Relaxed structures from a DFT study of the reaction AsH3(g) + CH3* → AsH2* + CH4(g) (exchange with a surface group; the molecule's H atom bonds to the surface group's C atom, and the rest of the molecule stays on the surface) at a surface Ga atom on otherwise clean GaSb(110)

They can include metastable forms and reference structures, such as a clean host or a free molecule. Learned potentials proposed many of the starting structures, and made any amorphous part.

A slab (CGa30H16Sb30), relaxed in r2SCAN+rVV10 with the first 24 atoms held:
77
Lattice="12.9505 0 0 0 12.2098 0 0 0 27.5" pbc="T T F"
H 2.158 3.586 6
H 6.475 3.586 6
H 10.792 3.586 6
H 2.158 9.691 6
H 6.475 9.691 6
H 10.792 9.691 6
H 0 0.906 6.122
H 4.317 0.906 6.122
H 8.634 0.906 6.122
H 0 7.011 6.122
H 4.317 7.011 6.122
H 8.634 7.011 6.122
Ga 0 0 7.404
Ga 4.317 0 7.404
Ga 8.634 0 7.404
Sb 2.158 4.579 7.404
Sb 6.475 4.579 7.404
Sb 10.792 4.579 7.404
Ga 0 6.105 7.404
Ga 4.317 6.105 7.404
Ga 8.634 6.105 7.404
Sb 2.158 10.684 7.404
Sb 6.475 10.684 7.404
Sb 10.792 10.684 7.404
Ga 2.159 2.961 9.499
Ga 6.473 2.974 9.518
Ga 10.792 2.97 9.52
Ga 2.167 9.078 9.52
Ga 6.472 9.076 9.516
Ga 10.788 9.077 9.516
Sb -0.001 1.44 9.579
Sb 4.318 1.441 9.578
Sb 8.63 1.45 9.571
Sb 4.318 7.545 9.587
Sb 0.002 7.56 9.569
Sb 8.632 7.552 9.577
Sb 2.166 4.494 11.659
Sb 6.474 4.483 11.701
Sb 10.787 4.486 11.705
Ga 4.329 6.026 11.738
Ga 8.626 6.019 11.713
Ga 12.946 6.011 11.691
Sb 2.163 10.566 11.723
Sb 6.482 10.575 11.707
Sb 10.779 10.585 11.702
Ga 0.001 12.099 11.706
Ga 4.322 12.104 11.706
Ga 8.628 12.125 11.701
Sb 4.352 1.462 13.846
Sb 8.617 1.479 13.841
Sb 12.94 1.46 13.845
Ga 2.171 2.942 13.801
Sb 12.944 7.597 13.821
Ga 10.785 3.005 13.921
Ga 6.479 3.058 13.949
Sb 4.336 7.487 13.924
Sb 8.616 7.55 13.877
Ga 2.219 9.076 13.948
Ga 6.442 9.09 13.924
Ga 10.764 9.109 13.921
Ga 12.771 5.638 15.519
Ga -0.001 11.664 15.517
Ga 4.321 11.67 15.527
Ga 8.636 11.684 15.512
Ga 8.591 5.547 15.576
Sb 2.219 4.605 15.873
Ga 4.541 6.053 16.163
Sb 6.463 4.238 16.312
Sb 10.749 4.236 16.312
Sb 2.157 10.391 16.28
Sb 6.486 10.389 16.267
Sb 10.788 10.384 16.271
H 1.972 3.495 17.147
C 4.319 7.106 17.817
H 3.423 7.726 17.771
H 5.187 7.753 17.956
H 4.246 6.428 18.669

A slab (AsCGa30H19Sb30), relaxed in r2SCAN+rVV10 with the first 24 atoms held:
81
Lattice="12.9505 0 0 0 12.2098 0 0 0 27.5" pbc="T T F"
H 2.158 3.586 6
H 6.475 3.586 6
H 10.792 3.586 6
H 2.158 9.691 6
H 6.475 9.691 6
H 10.792 9.691 6
H 0 0.906 6.122
H 4.317 0.906 6.122
H 8.634 0.906 6.122
H 0 7.011 6.122
H 4.317 7.011 6.122
H 8.634 7.011 6.122
Ga 0 0 7.404
Ga 4.317 0 7.404
Ga 8.634 0 7.404
Sb 2.158 4.579 7.404
Sb 6.475 4.579 7.404
Sb 10.792 4.579 7.404
Ga 0 6.105 7.404
Ga 4.317 6.105 7.404
Ga 8.634 6.105 7.404
Sb 2.158 10.684 7.404
Sb 6.475 10.684 7.404
Sb 10.792 10.684 7.404
Ga 2.16 2.963 9.501
Ga 6.474 2.976 9.52
Ga 10.792 2.973 9.521
Ga 2.164 9.075 9.518
Ga 6.47 9.071 9.513
Ga 10.791 9.073 9.512
Sb -0.001 1.443 9.578
Sb 4.32 1.442 9.577
Sb 8.632 1.451 9.57
Sb 4.316 7.543 9.588
Sb 0.002 7.553 9.574
Sb 8.632 7.552 9.577
Sb 2.167 4.493 11.663
Sb 6.477 4.486 11.704
Sb 10.787 4.488 11.707
Ga 4.329 6.027 11.741
Ga 8.63 6.022 11.716
Ga 12.948 6.012 11.701
Sb 2.162 10.567 11.72
Sb 6.481 10.57 11.704
Sb 10.779 10.584 11.696
Ga 0 12.099 11.701
Ga 4.323 12.1 11.702
Ga 8.625 12.119 11.695
Sb 4.351 1.47 13.833
Sb 8.616 1.471 13.832
Sb 12.927 1.469 13.833
Ga 2.163 2.939 13.804
Sb 12.948 7.58 13.825
Ga 10.767 3.01 13.922
Ga 6.482 3.057 13.949
Sb 4.336 7.495 13.925
Sb 8.624 7.547 13.887
Ga 2.206 9.073 13.942
Ga 6.448 9.085 13.92
Ga 10.781 9.099 13.908
Ga 0.007 11.684 15.505
Ga 4.35 11.69 15.518
Ga 8.63 11.684 15.51
Ga 8.598 5.539 15.587
Ga 12.784 5.784 15.722
Sb 2.215 4.602 15.856
Ga 4.517 6.039 16.15
Sb 6.458 4.243 16.309
Sb 10.758 4.226 16.291
Sb 2.175 10.428 16.259
Sb 6.489 10.379 16.272
Sb 10.8 10.395 16.251
H 2.028 3.532 17.176
H 3.448 7.8 17.703
C 4.282 7.103 17.802
As 12.904 7.138 17.95
H 5.187 7.678 18.005
H 0.76 8.399 18.13
H 4.097 6.432 18.644
H 11.625 7.573 18.607
H 0.518 6.338 19.094

A slab (AsCGa30H19Sb30), relaxed in r2SCAN+rVV10 with the first 24 atoms held:
81
Lattice="12.9505 0 0 0 12.2098 0 0 0 27.5" pbc="T T F"
H 2.158 3.586 6
H 6.475 3.586 6
H 10.792 3.586 6
H 2.158 9.691 6
H 6.475 9.691 6
H 10.792 9.691 6
H 0 0.906 6.122
H 4.317 0.906 6.122
H 8.634 0.906 6.122
H 0 7.011 6.122
H 4.317 7.011 6.122
H 8.634 7.011 6.122
Ga 0 0 7.404
Ga 4.317 0 7.404
Ga 8.634 0 7.404
Sb 2.158 4.579 7.404
Sb 6.475 4.579 7.404
Sb 10.792 4.579 7.404
Ga 0 6.105 7.404
Ga 4.317 6.105 7.404
Ga 8.634 6.105 7.404
Sb 2.158 10.684 7.404
Sb 6.475 10.684 7.404
Sb 10.792 10.684 7.404
Ga 2.163 2.957 9.496
Ga 6.471 2.972 9.517
Ga 10.791 2.967 9.517
Ga 2.168 9.078 9.522
Ga 6.472 9.073 9.516
Ga 10.789 9.077 9.516
Sb -0.001 1.441 9.58
Sb 4.321 1.436 9.579
Sb 8.629 1.448 9.573
Sb 4.318 7.543 9.59
Sb 0.003 7.559 9.568
Sb 8.633 7.551 9.575
Sb 2.168 4.488 11.66
Sb 6.474 4.481 11.701
Sb 10.792 4.479 11.703
Ga 4.328 6.027 11.742
Ga 8.632 6.009 11.705
Ga 12.949 6.006 11.687
Sb 2.163 10.567 11.725
Sb 6.483 10.571 11.708
Sb 10.778 10.589 11.7
Ga 0.002 12.1 11.707
Ga 4.324 12.099 11.705
Ga 8.624 12.125 11.705
Sb 4.359 1.434 13.84
Ga 2.189 2.927 13.795
Sb 12.947 7.605 13.806
Sb 8.616 1.474 13.851
Sb 12.947 1.455 13.855
Ga 6.466 3.046 13.941
Ga 10.789 2.995 13.918
Sb 4.332 7.505 13.922
Sb 8.619 7.545 13.862
Ga 6.451 9.091 13.928
Ga 10.765 9.104 13.91
Ga 2.212 9.095 13.96
Ga 12.761 5.647 15.497
Ga 0.007 11.66 15.53
Ga 8.637 11.673 15.522
Ga 8.608 5.552 15.565
Ga 4.332 11.805 15.717
Sb 2.213 4.616 15.853
Ga 4.537 6.072 16.155
Sb 10.756 4.235 16.31
Sb 6.466 4.261 16.29
Sb 2.163 10.391 16.285
Sb 6.494 10.368 16.26
Sb 10.793 10.372 16.263
H 1.941 3.53 17.146
C 4.308 7.1 17.826
H 3.412 7.721 17.78
As 4.463 0.989 17.943
H 5.176 7.743 17.98
H 3.512 2.088 18.339
H 5.742 1.666 18.351
H 4.226 6.408 18.667
H 4.278 0.115 19.156

A slab (AsCGa30H19Sb30), relaxed in r2SCAN+rVV10 with the first 24 atoms held:
81
Lattice="12.9505 0 0 0 12.2098 0 0 0 27.5" pbc="T T F"
H 2.158 3.586 6
H 6.475 3.586 6
H 10.792 3.586 6
H 2.158 9.691 6
H 6.475 9.691 6
H 10.792 9.691 6
H 0 0.906 6.122
H 4.317 0.906 6.122
H 8.634 0.906 6.122
H 0 7.011 6.122
H 4.317 7.011 6.122
H 8.634 7.011 6.122
Ga 0 0 7.404
Ga 4.317 0 7.404
Ga 8.634 0 7.404
Sb 2.158 4.579 7.404
Sb 6.475 4.579 7.404
Sb 10.792 4.579 7.404
Ga 0 6.105 7.404
Ga 4.317 6.105 7.404
Ga 8.634 6.105 7.404
Sb 2.158 10.684 7.404
Sb 6.475 10.684 7.404
Sb 10.792 10.684 7.404
Ga 2.16 2.962 9.499
Ga 6.473 2.976 9.519
Ga 10.791 2.971 9.52
Ga 2.167 9.078 9.52
Ga 6.472 9.074 9.515
Ga 10.788 9.076 9.516
Sb -0.001 1.441 9.579
Sb 4.32 1.442 9.577
Sb 8.63 1.45 9.571
Sb 4.318 7.544 9.589
Sb 0.001 7.558 9.569
Sb 8.632 7.551 9.577
Sb 2.168 4.49 11.662
Sb 6.475 4.483 11.704
Sb 10.785 4.483 11.708
Ga 4.329 6.026 11.74
Ga 8.628 6.02 11.715
Ga 12.946 6.004 11.684
Sb 2.163 10.57 11.721
Sb 6.481 10.574 11.706
Sb 10.778 10.587 11.701
Ga 0 12.101 11.706
Ga 4.323 12.105 11.704
Ga 8.626 12.125 11.701
Sb 4.351 1.465 13.843
Sb 8.617 1.477 13.841
Sb 12.932 1.462 13.845
Ga 2.165 2.939 13.806
Sb 12.948 7.593 13.801
Ga 10.777 3.01 13.931
Sb 4.335 7.491 13.925
Sb 8.62 7.55 13.88
Ga 2.214 9.078 13.943
Ga 6.445 9.087 13.921
Ga 10.773 9.105 13.916
Ga 6.479 3.059 13.953
Ga 0.006 11.668 15.518
Ga 4.332 11.674 15.52
Ga 8.632 11.682 15.512
Ga 8.594 5.549 15.581
Ga 12.78 5.706 15.596
Sb 2.219 4.605 15.864
Ga 4.527 6.052 16.161
Sb 6.461 4.247 16.313
Sb 10.755 4.242 16.309
Sb 2.167 10.399 16.275
Sb 6.487 10.382 16.269
Sb 10.792 10.388 16.266
H 0.076 7.442 16.974
H 1.988 3.522 17.164
H 3.386 7.73 17.747
C 4.277 7.105 17.814
H 5.142 7.75 17.976
H 11.5 6.958 18.474
As 12.879 7.593 18.499
H 0.592 6.245 18.744
H 4.179 6.426 18.663

A slab (AsGa30H15Sb30), relaxed in r2SCAN+rVV10 with the first 24 atoms held:
76
Lattice="12.9505 0 0 0 12.2098 0 0 0 27.5" pbc="T T F"
H 2.158 3.586 6
H 6.475 3.586 6
H 10.792 3.586 6
H 2.158 9.691 6
H 6.475 9.691 6
H 10.792 9.691 6
H 0 0.906 6.122
H 4.317 0.906 6.122
H 8.634 0.906 6.122
H 0 7.011 6.122
H 4.317 7.011 6.122
H 8.634 7.011 6.122
Ga 0 0 7.404
Ga 4.317 0 7.404
Ga 8.634 0 7.404
Sb 2.158 4.579 7.404
Sb 6.475 4.579 7.404
Sb 10.792 4.579 7.404
Ga 0 6.105 7.404
Ga 4.317 6.105 7.404
Ga 8.634 6.105 7.404
Sb 2.158 10.684 7.404
Sb 6.475 10.684 7.404
Sb 10.792 10.684 7.404
Ga 2.166 2.955 9.493
Ga 6.465 2.968 9.515
Ga 10.796 2.962 9.512
Ga 2.16 9.084 9.526
Ga 6.481 9.084 9.522
Ga 10.786 9.081 9.522
Sb 0.003 1.437 9.585
Sb 4.319 1.43 9.588
Sb 8.631 1.454 9.572
Sb 8.633 7.549 9.575
Sb 4.32 7.559 9.571
Sb 12.949 7.559 9.569
Sb 2.164 4.477 11.663
Sb 6.475 4.469 11.71
Sb 10.788 4.462 11.706
Ga 4.326 6.008 11.692
Ga 8.634 6 11.699
Ga 12.942 5.993 11.679
Sb 2.166 10.578 11.72
Sb 6.486 10.595 11.7
Sb 10.776 10.601 11.702
Ga 0.003 12.107 11.724
Ga 4.323 12.117 11.737
Ga 8.627 12.148 11.715
Ga 2.209 2.871 13.774
Sb 4.337 7.631 13.796
Sb 8.615 7.569 13.831
Sb 12.944 7.621 13.776
Sb 4.339 1.342 13.933
Sb 12.945 1.428 13.895
Sb 8.615 1.455 13.897
Ga 6.42 2.971 13.918
Ga 10.788 2.977 13.924
Ga 10.762 9.123 13.918
Ga 2.162 9.168 13.994
Ga 6.499 9.182 13.96
Ga 8.629 5.585 15.52
Ga 4.559 5.705 15.517
Ga 12.711 5.708 15.494
Ga 0.033 11.618 15.586
Ga 8.596 11.632 15.578
Sb 2.153 4.607 15.828
Ga 4.326 12.006 16.109
Sb 6.52 4.23 16.315
Sb 10.748 4.242 16.314
Sb 2.205 10.382 16.323
Sb 6.432 10.372 16.305
Sb 10.785 10.357 16.277
H 2.128 3.564 17.169
As 4.233 1.352 18.017
H 5.707 1.216 18.353
H 3.854 0.231 18.972

A slab (AsCGa30H19Sb30), relaxed in r2SCAN+rVV10 with the first 24 atoms held:
81
Lattice="12.9505 0 0 0 12.2098 0 0 0 25" pbc="T T F"
H 2.158 3.586 6
H 6.475 3.586 6
H 10.792 3.586 6
H 2.158 9.691 6
H 6.475 9.691 6
H 10.792 9.691 6
H 0 0.906 6.122
H 4.317 0.906 6.122
H 8.634 0.906 6.122
H 0 7.011 6.122
H 4.317 7.011 6.122
H 8.634 7.011 6.122
Ga 0 0 7.404
Ga 4.317 0 7.404
Ga 8.634 0 7.404
Sb 2.158 4.579 7.404
Sb 6.475 4.579 7.404
Sb 10.792 4.579 7.404
Ga 0 6.105 7.404
Ga 4.317 6.105 7.404
Ga 8.634 6.105 7.404
Sb 2.158 10.684 7.404
Sb 6.475 10.684 7.404
Sb 10.792 10.684 7.404
Ga 2.16 2.964 9.501
Ga 6.474 2.976 9.52
Ga 10.792 2.974 9.522
Ga 2.163 9.076 9.519
Ga 6.47 9.072 9.513
Ga 10.791 9.073 9.513
Sb -0.001 1.443 9.578
Sb 4.32 1.443 9.577
Sb 8.631 1.451 9.571
Sb 4.316 7.544 9.588
Sb 0.001 7.553 9.575
Sb 8.632 7.553 9.577
Sb 2.167 4.494 11.662
Sb 6.477 4.487 11.703
Sb 10.786 4.488 11.707
Ga 4.328 6.028 11.741
Ga 8.629 6.024 11.716
Ga 12.948 6.013 11.702
Sb 2.162 10.568 11.721
Sb 6.48 10.571 11.704
Sb 10.78 10.584 11.697
Ga 0 12.1 11.702
Ga 4.322 12.101 11.701
Ga 8.625 12.118 11.695
Sb 4.351 1.47 13.833
Sb 8.615 1.471 13.831
Sb 12.927 1.471 13.832
Ga 2.163 2.94 13.804
Sb 12.949 7.578 13.828
Ga 10.766 3.011 13.922
Ga 6.482 3.058 13.946
Sb 4.335 7.495 13.924
Sb 8.624 7.548 13.887
Ga 2.206 9.074 13.941
Ga 6.448 9.085 13.919
Ga 10.782 9.099 13.908
Ga 0.005 11.686 15.505
Ga 4.351 11.691 15.518
Ga 8.63 11.685 15.51
Ga 8.597 5.539 15.587
Ga 12.783 5.779 15.724
Sb 2.215 4.601 15.857
Ga 4.516 6.039 16.15
Sb 6.456 4.242 16.308
Sb 10.755 4.224 16.292
Sb 2.174 10.432 16.258
Sb 6.49 10.38 16.272
Sb 10.8 10.396 16.253
H 2.031 3.526 17.174
H 3.459 7.806 17.704
C 4.29 7.105 17.801
As 12.919 7.143 17.945
H 5.198 7.677 17.998
H 0.824 8.374 18.104
H 4.106 6.437 18.645
H 11.653 7.646 18.577
H 0.49 6.343 19.109

A slab (AsCGa30H19Sb30), relaxed in r2SCAN+rVV10 with the first 24 atoms held:
81
Lattice="12.9505 0 0 0 12.2098 0 0 0 25" pbc="T T F"
H 2.158 3.586 6
H 6.475 3.586 6
H 10.792 3.586 6
H 2.158 9.691 6
H 6.475 9.691 6
H 10.792 9.691 6
H 0 0.906 6.122
H 4.317 0.906 6.122
H 8.634 0.906 6.122
H 0 7.011 6.122
H 4.317 7.011 6.122
H 8.634 7.011 6.122
Ga 0 0 7.404
Ga 4.317 0 7.404
Ga 8.634 0 7.404
Sb 2.158 4.579 7.404
Sb 6.475 4.579 7.404
Sb 10.792 4.579 7.404
Ga 0 6.105 7.404
Ga 4.317 6.105 7.404
Ga 8.634 6.105 7.404
Sb 2.158 10.684 7.404
Sb 6.475 10.684 7.404
Sb 10.792 10.684 7.404
Ga 2.159 2.963 9.499
Ga 6.472 2.976 9.52
Ga 10.792 2.972 9.522
Ga 2.165 9.076 9.518
Ga 6.476 9.075 9.514
Ga 10.785 9.076 9.515
Sb -0.001 1.441 9.579
Sb 4.318 1.441 9.578
Sb 8.63 1.451 9.572
Sb 4.319 7.547 9.587
Sb 8.632 7.547 9.579
Sb 0 7.559 9.571
Sb 2.169 4.497 11.658
Sb 6.473 4.484 11.703
Sb 10.788 4.489 11.707
Ga 4.331 6.029 11.737
Ga 8.627 6.02 11.718
Ga 12.947 6.012 11.695
Sb 2.159 10.562 11.721
Sb 6.483 10.576 11.705
Sb 10.776 10.584 11.702
Ga 4.318 12.095 11.699
Ga 8.629 12.131 11.706
Ga 12.949 12.096 11.703
Sb 4.355 1.45 13.836
Sb 8.616 1.503 13.836
Sb 12.936 1.469 13.833
Ga 2.176 2.931 13.79
Sb 12.939 7.595 13.831
Ga 10.788 3.025 13.932
Sb 4.338 7.487 13.926
Sb 8.614 7.531 13.876
Ga 2.218 9.07 13.943
Ga 6.455 9.081 13.912
Ga 10.751 9.1 13.915
Ga 6.464 3.065 13.953
Ga 12.768 5.636 15.535
Ga 0.027 11.682 15.505
Ga 4.322 11.667 15.526
Ga 8.646 11.709 15.5
Ga 8.576 5.69 15.77
Sb 2.215 4.591 15.863
Ga 4.528 6.038 16.162
Sb 10.804 10.416 16.249
Sb 6.449 4.228 16.3
Sb 10.74 4.242 16.316
Sb 2.162 10.384 16.282
Sb 6.504 10.401 16.25
H 1.979 3.483 17.141
C 4.271 7.129 17.792
H 3.282 7.587 17.799
H 5.014 7.929 17.827
As 8.539 7.087 17.988
H 9.447 8.257 18.264
H 7.261 7.665 18.53
H 4.38 6.498 18.677
H 8.905 6.24 19.177

A slab (AsCGa30H19Sb30), relaxed in r2SCAN+rVV10 with the first 24 atoms held:
81
Lattice="12.9505 0 0 0 12.2098 0 0 0 25" pbc="T T F"
H 2.158 3.586 6
H 6.475 3.586 6
H 10.792 3.586 6
H 2.158 9.691 6
H 6.475 9.691 6
H 10.792 9.691 6
H 0 0.906 6.122
H 4.317 0.906 6.122
H 8.634 0.906 6.122
H 0 7.011 6.122
H 4.317 7.011 6.122
H 8.634 7.011 6.122
Ga 0 0 7.404
Ga 4.317 0 7.404
Ga 8.634 0 7.404
Sb 2.158 4.579 7.404
Sb 6.475 4.579 7.404
Sb 10.792 4.579 7.404
Ga 0 6.105 7.404
Ga 4.317 6.105 7.404
Ga 8.634 6.105 7.404
Sb 2.158 10.684 7.404
Sb 6.475 10.684 7.404
Sb 10.792 10.684 7.404
Ga 2.159 2.963 9.5
Ga 6.472 2.976 9.519
Ga 10.793 2.972 9.522
Ga 2.167 9.075 9.517
Ga 6.476 9.074 9.515
Ga 10.785 9.075 9.514
Sb 0 1.441 9.579
Sb 4.318 1.44 9.578
Sb 8.631 1.451 9.571
Sb 4.319 7.546 9.588
Sb 8.633 7.547 9.579
Sb 0 7.56 9.57
Sb 2.164 4.499 11.659
Sb 6.472 4.485 11.7
Sb 10.787 4.489 11.707
Ga 4.329 6.029 11.74
Ga 8.625 6.02 11.717
Ga 12.944 6.015 11.695
Sb 2.163 10.559 11.722
Sb 6.485 10.573 11.708
Sb 10.78 10.585 11.699
Ga 0.004 12.094 11.702
Ga 4.321 12.095 11.701
Ga 8.63 12.128 11.702
Sb 4.353 1.467 13.828
Sb 8.617 1.5 13.83
Sb 12.938 1.458 13.838
Ga 2.17 2.939 13.794
Sb 12.939 7.594 13.834
Ga 10.794 3.014 13.924
Sb 4.341 7.486 13.931
Sb 8.619 7.526 13.879
Ga 2.218 9.069 13.947
Ga 6.458 9.08 13.922
Ga 10.75 9.1 13.91
Ga 6.472 3.071 13.951
Ga 12.778 5.633 15.537
Ga 0.001 11.668 15.513
Ga 4.295 11.691 15.515
Ga 8.626 11.711 15.498
Ga 8.609 5.68 15.771
Sb 2.229 4.6 15.871
Ga 4.554 6.038 16.165
Sb 6.47 10.426 16.246
Sb 6.473 4.228 16.299
Sb 10.761 4.218 16.31
Sb 2.152 10.389 16.282
Sb 10.774 10.401 16.251
H 1.989 3.489 17.146
C 4.35 7.117 17.809
H 3.423 7.692 17.791
H 5.183 7.818 17.895
As 8.668 7.112 17.965
H 7.794 8.324 18.166
H 9.954 7.68 18.5
H 4.348 6.458 18.679
H 8.256 6.331 19.184

A slab (AsCGa30H19Sb30), relaxed in r2SCAN+rVV10 with the first 24 atoms held:
81
Lattice="12.9505 0 0 0 12.2098 0 0 0 25" pbc="T T F"
H 2.158 3.586 6
H 6.475 3.586 6
H 10.792 3.586 6
H 2.158 9.691 6
H 6.475 9.691 6
H 10.792 9.691 6
H 0 0.906 6.122
H 4.317 0.906 6.122
H 8.634 0.906 6.122
H 0 7.011 6.122
H 4.317 7.011 6.122
H 8.634 7.011 6.122
Ga 0 0 7.404
Ga 4.317 0 7.404
Ga 8.634 0 7.404
Sb 2.158 4.579 7.404
Sb 6.475 4.579 7.404
Sb 10.792 4.579 7.404
Ga 0 6.105 7.404
Ga 4.317 6.105 7.404
Ga 8.634 6.105 7.404
Sb 2.158 10.684 7.404
Sb 6.475 10.684 7.404
Sb 10.792 10.684 7.404
Ga 2.16 2.963 9.501
Ga 6.474 2.976 9.52
Ga 10.792 2.973 9.521
Ga 2.164 9.075 9.518
Ga 6.47 9.071 9.513
Ga 10.791 9.073 9.512
Sb -0.001 1.443 9.578
Sb 4.32 1.442 9.577
Sb 8.632 1.451 9.57
Sb 4.316 7.543 9.588
Sb 0.002 7.553 9.574
Sb 8.632 7.552 9.577
Sb 2.167 4.493 11.663
Sb 6.477 4.486 11.704
Sb 10.787 4.488 11.707
Ga 4.329 6.027 11.741
Ga 8.63 6.022 11.716
Ga 12.948 6.012 11.701
Sb 2.162 10.567 11.721
Sb 6.481 10.57 11.704
Sb 10.779 10.584 11.696
Ga 0 12.099 11.701
Ga 4.323 12.1 11.702
Ga 8.625 12.119 11.695
Sb 4.351 1.47 13.833
Sb 8.616 1.471 13.832
Sb 12.927 1.469 13.833
Ga 2.163 2.939 13.804
Sb 12.948 7.58 13.825
Ga 10.767 3.01 13.922
Ga 6.482 3.057 13.949
Sb 4.336 7.495 13.925
Sb 8.624 7.547 13.887
Ga 2.206 9.073 13.942
Ga 6.448 9.085 13.92
Ga 10.781 9.099 13.908
Ga 0.007 11.684 15.505
Ga 4.35 11.69 15.518
Ga 8.63 11.684 15.51
Ga 8.598 5.539 15.587
Ga 12.784 5.784 15.722
Sb 2.215 4.602 15.856
Ga 4.517 6.039 16.15
Sb 6.458 4.243 16.309
Sb 10.758 4.226 16.291
Sb 2.175 10.428 16.259
Sb 6.489 10.379 16.272
Sb 10.8 10.395 16.251
H 2.028 3.532 17.176
H 3.447 7.799 17.703
C 4.282 7.103 17.802
As 12.904 7.138 17.951
H 5.186 7.679 18.004
H 0.759 8.399 18.13
H 4.098 6.432 18.644
H 11.625 7.573 18.607
H 0.518 6.338 19.094

A slab (AsCGa30H19Sb30), relaxed in r2SCAN+rVV10 with the first 24 atoms held:
81
Lattice="12.9505 0 0 0 12.2098 0 0 0 25" pbc="T T F"
H 2.158 3.586 6
H 6.475 3.586 6
H 10.792 3.586 6
H 2.158 9.691 6
H 6.475 9.691 6
H 10.792 9.691 6
H 0 0.906 6.122
H 4.317 0.906 6.122
H 8.634 0.906 6.122
H 0 7.011 6.122
H 4.317 7.011 6.122
H 8.634 7.011 6.122
Ga 0 0 7.404
Ga 4.317 0 7.404
Ga 8.634 0 7.404
Sb 2.158 4.579 7.404
Sb 6.475 4.579 7.404
Sb 10.792 4.579 7.404
Ga 0 6.105 7.404
Ga 4.317 6.105 7.404
Ga 8.634 6.105 7.404
Sb 2.158 10.684 7.404
Sb 6.475 10.684 7.404
Sb 10.792 10.684 7.404
Ga 2.163 2.957 9.496
Ga 6.471 2.972 9.517
Ga 10.791 2.967 9.517
Ga 2.168 9.078 9.522
Ga 6.472 9.073 9.516
Ga 10.789 9.077 9.516
Sb -0.001 1.441 9.58
Sb 4.321 1.436 9.579
Sb 8.629 1.448 9.573
Sb 4.318 7.543 9.59
Sb 0.003 7.559 9.568
Sb 8.633 7.551 9.575
Sb 2.168 4.488 11.66
Sb 6.474 4.481 11.701
Sb 10.792 4.479 11.703
Ga 4.328 6.027 11.742
Ga 8.632 6.009 11.705
Ga 12.949 6.006 11.687
Sb 2.163 10.567 11.725
Sb 6.483 10.571 11.708
Sb 10.778 10.589 11.7
Ga 0.002 12.1 11.707
Ga 4.324 12.099 11.705
Ga 8.624 12.125 11.705
Sb 4.359 1.434 13.84
Ga 2.189 2.927 13.795
Sb 12.947 7.605 13.806
Sb 8.616 1.474 13.851
Sb 12.947 1.455 13.855
Ga 6.466 3.046 13.941
Ga 10.789 2.995 13.918
Sb 4.332 7.505 13.922
Sb 8.619 7.545 13.862
Ga 6.451 9.091 13.928
Ga 10.765 9.104 13.91
Ga 2.213 9.095 13.96
Ga 12.761 5.647 15.497
Ga 0.007 11.66 15.53
Ga 8.637 11.673 15.522
Ga 8.608 5.552 15.565
Ga 4.332 11.805 15.717
Sb 2.213 4.616 15.853
Ga 4.538 6.072 16.155
Sb 10.756 4.235 16.31
Sb 6.466 4.261 16.29
Sb 2.163 10.391 16.285
Sb 6.494 10.368 16.26
Sb 10.793 10.372 16.263
H 1.941 3.53 17.146
C 4.309 7.1 17.825
H 3.413 7.721 17.78
As 4.463 0.989 17.943
H 5.177 7.743 17.98
H 3.512 2.088 18.338
H 5.742 1.666 18.351
H 4.227 6.409 18.667
H 4.278 0.115 19.156

A slab (AsCGa30H19Sb30), relaxed in r2SCAN+rVV10 with the first 24 atoms held:
81
Lattice="12.9505 0 0 0 12.2098 0 0 0 25" pbc="T T F"
H 2.158 3.586 6
H 6.475 3.586 6
H 10.792 3.586 6
H 2.158 9.691 6
H 6.475 9.691 6
H 10.792 9.691 6
H 0 0.906 6.123
H 4.317 0.906 6.123
H 8.634 0.906 6.123
H 0 7.011 6.123
H 4.317 7.011 6.123
H 8.634 7.011 6.123
Ga 0 0 7.404
Ga 4.317 0 7.404
Ga 8.634 0 7.404
Sb 2.158 4.579 7.404
Sb 6.475 4.579 7.404
Sb 10.792 4.579 7.404
Ga 0 6.105 7.404
Ga 4.317 6.105 7.404
Ga 8.634 6.105 7.404
Sb 2.158 10.684 7.404
Sb 6.475 10.684 7.404
Sb 10.792 10.684 7.404
Ga 2.16 2.961 9.499
Ga 6.473 2.976 9.519
Ga 10.791 2.971 9.52
Ga 2.167 9.078 9.52
Ga 6.471 9.074 9.515
Ga 10.788 9.076 9.516
Sb -0.001 1.441 9.579
Sb 4.32 1.442 9.577
Sb 8.63 1.45 9.571
Sb 4.317 7.544 9.589
Sb 0.001 7.558 9.568
Sb 8.632 7.551 9.577
Sb 2.168 4.489 11.662
Sb 6.475 4.483 11.705
Sb 10.785 4.482 11.708
Ga 4.329 6.025 11.741
Ga 8.628 6.019 11.715
Ga 12.946 6.002 11.681
Sb 2.164 10.571 11.721
Sb 6.481 10.574 11.706
Sb 10.778 10.588 11.7
Ga 0 12.101 11.706
Ga 4.324 12.105 11.705
Ga 8.625 12.125 11.701
Sb 4.351 1.464 13.844
Sb 8.617 1.476 13.843
Sb 12.932 1.462 13.846
Ga 2.165 2.94 13.808
Sb 12.947 7.595 13.795
Ga 10.777 3.011 13.932
Sb 4.335 7.491 13.925
Sb 8.62 7.551 13.879
Ga 2.215 9.079 13.942
Ga 6.444 9.087 13.921
Ga 10.772 9.107 13.915
Ga 6.479 3.058 13.954
Ga 0.005 11.668 15.518
Ga 4.331 11.672 15.521
Ga 8.634 11.681 15.514
Ga 8.594 5.55 15.582
Ga 12.779 5.71 15.592
Sb 2.217 4.608 15.865
Ga 4.527 6.052 16.162
Sb 6.461 4.247 16.314
Sb 10.756 4.246 16.309
Sb 2.166 10.398 16.276
Sb 6.486 10.381 16.27
Sb 10.793 10.385 16.268
H 0.056 7.448 16.965
H 1.981 3.525 17.165
C 4.28 7.105 17.815
H 3.386 7.728 17.751
H 5.143 7.753 17.975
H 11.507 6.964 18.487
As 12.889 7.591 18.492
H 0.596 6.239 18.721
H 4.186 6.426 18.665
